{"formula": "an adlayer of SiF on Si-terminated TiSi(210) (axes b < c < a)", "case": "0.97 nm² cell", "xc": "rev-vdW-DF2", "work function at a coverage of 1.0 per nm² [eV]": 4.72, "average Bader charge per adsorbate at a coverage of 1.0 nm⁻² [e]": -0.42, "work function at a coverage of 6.2 per nm² [eV]": 6.15, "average Bader charge per adsorbate at a coverage of 6.2 nm⁻² [e]": -0.23, "work function at a coverage of 8.2 per nm² [eV]": 6.37, "average Bader charge per adsorbate at a coverage of 8.2 nm⁻² [e]": -0.21}
{"formula": "Cu(111) (clean surface)", "case": "full inhibitor layer of pyrrole (bound by pyrrole → C4H4N* + ½ H2), 1.48 nm² surface unit cell, packing density 4.0 molecules/nm²", "xc": "r2SCAN+rVV10", "remark": "the full layer is unfavourable at 200 °C and 100 Pa", "vacuum level relative to the Fermi level, E_vac − E_F [eV]": 4.48}
{"formula": "pseudomorphic rhodium on copper (110)", "case": "3 ML", "xc": "r2SCAN+rVV10", "electronic work function (EWF) [eV]": 4.81, "shortest interfacial bond length to substrate Cu [Å]": 2.58, "Bader charge per atom in the first layer [e]": -0.13, "layer-resolved Hirshfeld spin moment per atom of the top layer, absolute value [μB]": 0.43, "top-layer ε_d relative to E_F [eV]": -1.89}
{"formula": "NO/NiSi(010) adlayer (Ni/Si-terminated substrate, axes b < a < c)", "case": "surface cell area 1.16 nm²", "xc": "rev-vdW-DF2", "remark": "the surface itself rearranges", "work function at a coverage of 8.7 per nm² [eV]": 5.46, "average Bader charge per adsorbate at a coverage of 8.7 nm⁻² [e]": -1.08, "work function at a coverage of 10.4 per nm² [eV]": 5.72, "average Bader charge per adsorbate at a coverage of 10.4 nm⁻² [e]": -1.03}
{"formula": "epitaxial Cu film lattice-matched in plane to the bare TiC(100) substrate", "case": "2 ML", "xc": "r2SCAN+rVV10", "electronic work function (EWF) [eV]": 4.44, "shortest interfacial bond length to substrate C [Å]": 1.94, "Bader charge per atom in the first layer [e]": 0.04, "layer-resolved Hirshfeld spin moment per atom of the top layer, absolute value [μB]": 0.00, "top-layer ε_d relative to E_F [eV]": -1.98}
{"formula": "NiAl intermetallic", "sg": "Pm-3m, #221", "case": "unsupported 3.04-nm-thick nanosheet with (110) faces, made, 15 monolayers", "xc": "RPBE on rescaled r2SCAN geometries", "remark": "this method missed its lab check on elements' work functions", "workfunction ϕ [eV]": 4.65}
{"formula": "cobalt silicide (CoSi2)", "sg": "Fm-3m, #225", "case": "unsupported 1.24-nm-thick nanosheet with (100) faces, made, 9 atomic layers, Si-terminated on both sides, ordered N adlayer of 7.1 atoms/nm² on the top surface", "xc": "r²SCAN", "remark": "this method missed its lab check on elements' work functions", "average work function of the top and bottom surfaces [eV]": 4.90}
{"formula": "Mo(110) (clean surface)", "case": "full inhibitor layer of 3-hexyne (bound by hexyne → C6H9* + ½ H2), 1.54 nm² surface unit cell, packing density 3.3 molecules/nm²", "xc": "r2SCAN+rVV10", "vacuum level relative to the Fermi level, E_vac − E_F [eV]": 3.37}
{"formula": "Ag", "sg": "Fm-3m, #225", "case": "freestanding 1.32-nm-diameter nanowire oriented along the [110] direction, 23 atoms per unit cell", "xc": "RPBE on rescaled r2SCAN geometries", "remark": "this method missed its lab check on elements' work functions", "workfunction ϕ [eV]": 4.11}
{"formula": "Al adatom layer on the (211) face of rhodium", "case": "surface cell area 1.07 nm²", "xc": "rev-vdW-DF2", "work function at a coverage of 0.9 per nm² [eV]": 5.03, "average Bader charge per adsorbate at a coverage of 0.9 nm⁻² [e]": 1.36, "work function at a coverage of 3.7 per nm² [eV]": 4.79, "average Bader charge per adsorbate at a coverage of 3.7 nm⁻² [e]": 1.36, "work function at a coverage of 5.6 per nm² [eV]": 4.76, "average Bader charge per adsorbate at a coverage of 5.6 nm⁻² [e]": 1.33}
{"formula": "initially clean Ir(111) after adsorption of 1.3 I atoms per nm²", "case": "0.76 nm² surface cell", "xc": "RPBE//r2SCAN+rVV10", "remark": "r2SCAN+rVV10 missed its lab check on level shifts", "electronic work function [eV]": 4.64, "work-function difference, modified minus unmodified surface [eV]": -0.72}
{"formula": "an adlayer of acac on Ru(10-11)", "case": "1.59 nm² cell, acac: acetylacetonate", "xc": "rev-vdW-DF2", "remark": "a forced packing, past saturation", "work function at a coverage of 4.4 per nm² [eV]": 3.23, "average Bader charge per adsorbate at a coverage of 4.4 nm⁻² [e]": -0.73}
{"formula": "Au", "sg": "Fm-3m, #225", "case": "freestanding 0.48-nm-diameter nanowire oriented along the [110] direction, 3 atoms per unit cell", "xc": "PBEsol on rescaled r2SCAN geometries", "remark": "this method missed its lab check on elements' work functions", "workfunction ϕ [eV]": 5.51}
{"formula": "an adlayer of atomic N on Sc/Si-terminated ScSi(010) (axes c < a < b)", "case": "1.16 nm² cell", "xc": "rev-vdW-DF2", "remark": "the surface itself rearranges; the thin slab's top layer has slid", "work function at a coverage of 13.8 per nm² [eV]": 2.92, "average Bader charge per adsorbate at a coverage of 13.8 nm⁻² [e]": -2.06}
{"formula": "CuAl2 intermetallic", "sg": "I4/mcm, #140", "case": "unsupported 0.99-nm-thick nanosheet with (110) faces, made, 9-layer slab, Al-terminated on both sides, outermost Al–Al interlayer spacing 1.35 Å before relaxation, ordered F adlayer on the top surface at 4.9 atoms/nm²", "xc": "r²SCAN", "remark": "this method missed its lab check on elements' work functions", "average work function of the top and bottom surfaces [eV]": 4.38}
{"formula": "zirconium nitride (ZrN)", "sg": "Fm-3m, #225", "case": "freestanding 0.43-nm-diameter nanowire oriented along the [110] direction, wire stoichiometry Zr2N2, 4 atoms in the 1D unit cell", "xc": "PBEsol on rescaled r2SCAN geometries", "remark": "this method missed its lab check on elements' work functions; counted from a Fermi level inside its gap", "workfunction ϕ [eV]": 3.49}
{"formula": "RhAl intermetallic", "sg": "Pm-3m, #221", "case": "freestanding 0.48-nm-diameter nanowire oriented along the [100] direction, wire stoichiometry Al2Rh2, 4 atoms in the 1D unit cell", "xc": "PBEsol on rescaled r2SCAN geometries", "remark": "this method missed its lab check on elements' work functions", "workfunction ϕ [eV]": 4.04}
{"formula": "titanium nitride (TiN)", "sg": "Fm-3m, #225", "case": "unsupported 1.83-nm-thick nanosheet with (111) faces, made, 15 atomic planes, top and bottom surfaces terminated by titanium", "xc": "RPBE on rescaled r2SCAN geometries", "remark": "this method missed its lab check on elements' work functions", "workfunction ϕ [eV]": 4.33}
{"formula": "IrAl intermetallic", "sg": "Pm-3m, #221", "case": "unsupported 1.06-nm-thick nanosheet with (110) faces, made, 5-atomic-layer slab, ordered O adsorption on the top side at a coverage of 7.9 × 10¹⁴ atoms/cm²", "xc": "PBEsol on rescaled r2SCAN geometries", "remark": "this method missed its lab check on elements' work functions", "average work function of the top and bottom surfaces [eV]": 5.48}
{"formula": "OH adsorbed on Co/Si-terminated CoSi(100)", "case": "surface cell area 1.17 nm²", "xc": "rev-vdW-DF2", "remark": "the surface itself rearranges", "work function at a coverage of 6.8 per nm² [eV]": 4.55, "average Bader charge per adsorbate at a coverage of 6.8 nm⁻² [e]": -0.78, "work function at a coverage of 8.5 per nm² [eV]": 4.15, "average Bader charge per adsorbate at a coverage of 8.5 nm⁻² [e]": -0.78, "work function at a coverage of 13.7 per nm² [eV]": 4.88, "average Bader charge per adsorbate at a coverage of 13.7 nm⁻² [e]": -0.71}
{"formula": "atomic H adlayer on Si-terminated C54-TiSi2(111)", "case": "surface cell area 1.36 nm²", "xc": "rev-vdW-DF2", "work function at a coverage of 0.7 per nm² [eV]": 4.67, "average Bader charge per adsorbate at a coverage of 0.7 nm⁻² [e]": -0.60, "work function at a coverage of 4.4 per nm² [eV]": 4.59, "average Bader charge per adsorbate at a coverage of 4.4 nm⁻² [e]": -0.60}
{"formula": "an adlayer of OH on Al-terminated Al3Ti(110)", "case": "1.4 nm² cell", "xc": "rev-vdW-DF2", "remark": "the surface itself rearranges; at best metastable in rev-vdW-DF2; may be far too high, as forms that rebuild the surface were set aside", "work function at a coverage of 17.1 per nm² [eV]": 2.08, "average Bader charge per adsorbate at a coverage of 17.1 nm⁻² [e]": -0.92}
{"formula": "initially bare Al(111), after adsorbing 3.6 O per nm²", "case": "0.83 nm² cell", "xc": "r2SCAN+rVV10", "remark": "this method missed its lab check on level shifts", "electronic work function [eV]": 4.12, "work-function difference, modified minus unmodified surface [eV]": -0.07}
{"formula": "adsorbed SiCl on the (0001) surface of cobalt", "case": "surface cell area 0.85 nm²", "xc": "rev-vdW-DF2", "work function at a coverage of 1.2 per nm² [eV]": 5.24, "average Bader charge per adsorbate at a coverage of 1.2 nm⁻² [e]": 0.29, "work function at a coverage of 4.7 per nm² [eV]": 5.14, "average Bader charge per adsorbate at a coverage of 4.7 nm⁻² [e]": 0.35, "work function at a coverage of 5.9 per nm² [eV]": 5.11, "average Bader charge per adsorbate at a coverage of 5.9 nm⁻² [e]": 0.36}
{"formula": "CoAl intermetallic", "sg": "Pm-3m, #221", "case": "freestanding 0.64-nm-diameter nanowire oriented along the [111] direction, wire stoichiometry Al7Co7, 14 atoms in the 1D unit cell", "xc": "r2SCAN on rescaled PBEsol geometries", "remark": "this method missed its lab check on elements' work functions", "workfunction ϕ [eV]": 4.35}
{"formula": "niobium arsenide (NbAs)", "sg": "I4_1md, #109", "case": "unsupported 1.18-nm-thick nanosheet with (001) faces, made, non-symmetric slab, 8 layers of atoms, niobium-terminated upper face decorated with ordered hydrogen adatoms at an areal density of 8.3 nm⁻²", "xc": "r²SCAN", "remark": "this method missed its lab check on elements' work functions; magnetic here, unlike the bulk, perhaps spuriously", "average work function of the top and bottom surfaces [eV]": 5.21}
{"formula": "pseudomorphic Rh on clean W-terminated WC(0001)", "case": "3 ML", "xc": "r2SCAN+rVV10", "electronic work function (EWF) [eV]": 4.81, "shortest interfacial bond length to substrate W [Å]": 2.66, "Bader charge per atom in the first layer [e]": -0.38, "layer-resolved Hirshfeld spin moment per atom of the top layer, absolute value [μB]": 1.47, "top-layer ε_d relative to E_F [eV]": -1.68}
{"formula": "an adlayer of NbCp on Si-terminated NbSi2(10-12)", "case": "2.05 nm² cell", "xc": "rev-vdW-DF2", "work function at a coverage of 3.9 per nm² [eV]": 3.65, "average Bader charge per adsorbate at a coverage of 3.9 nm⁻² [e]": 0.45}
{"formula": "Si-terminated PtSi(011) surface with adsorbed N atoms (lattice axes b < a < c)", "case": "surface cell area 1.58 nm²", "xc": "rev-vdW-DF2", "remark": "the surface itself rearranges; at best metastable in rev-vdW-DF2; may be far too high, as forms that rebuild the surface were set aside", "work function at a coverage of 5.7 per nm² [eV]": 5.81, "average Bader charge per adsorbate at a coverage of 5.7 nm⁻² [e]": -1.84, "work function at a coverage of 8.2 per nm² [eV]": 6.32, "average Bader charge per adsorbate at a coverage of 8.2 nm⁻² [e]": -1.79}
{"formula": "RuAl", "sg": "Pm-3m", "case": "free-standing 1.04 nm thick (100) film, 7 atomic layers, both faces Al-terminated, with 5.6 H atoms/nm² adsorbed in an ordered layer on the top face", "xc": "PBEsol on rescaled r2SCAN geometries", "remark": "this method missed its lab check on elements' work functions", "average work function of the top and bottom surfaces [eV]": 4.25}
{"formula": "pseudomorphic palladium on aluminum (100)", "case": "2 ML", "xc": "r2SCAN+rVV10", "electronic work function (EWF) [eV]": 5.13, "shortest interfacial bond length to substrate Al [Å]": 2.53, "layer-resolved Hirshfeld spin moment per atom of the top layer, absolute value [μB]": 0.00, "top-layer ε_d relative to E_F [eV]": -1.54}
{"formula": "Al3Sc intermetallic", "sg": "Pm-3m, #221", "case": "unsupported 1.84-nm-thick nanosheet with (100) faces, made, 9 atomic planes, top and bottom surfaces terminated by aluminum", "xc": "r²SCAN", "remark": "this method missed its lab check on elements' work functions", "workfunction ϕ [eV]": 4.43}